Calculated properties

| Crystal | Space group | System | Theory | Result |
|---|---|---|---|---|
| wurtzite aluminium nitride | P63mc, #186 | complex formed by a Ca-on-Al substitution and a Ga-on-Al substitution, charge 0, spin 1/2, about C1 symmetry | HSE | combined contribution of all aluminum atoms to the net spin magnetisation 0.00 electrons; combined contribution of all calcium atoms to the net spin magnetisation 0.05 electrons; combined contribution of all gallium atoms to the net spin magnetisation -0.01 electrons; combined contribution of all nitrogen atoms to the net spin magnetisation 0.96 electrons |
| corundum (aluminum(III) oxide) | - | complex formed by a Ca-on-Al substitution and a Ga-on-Al substitution, charge 0, spin 1/2, about C1 symmetry | HSE | combined contribution of all aluminum atoms to the net spin magnetisation -0.01 electrons; combined contribution of all calcium atoms to the net spin magnetisation 0.01 electrons; combined contribution of all gallium atoms to the net spin magnetisation -0.01 electrons; combined contribution of all oxygen atoms to the net spin magnetisation 1.01 electrons |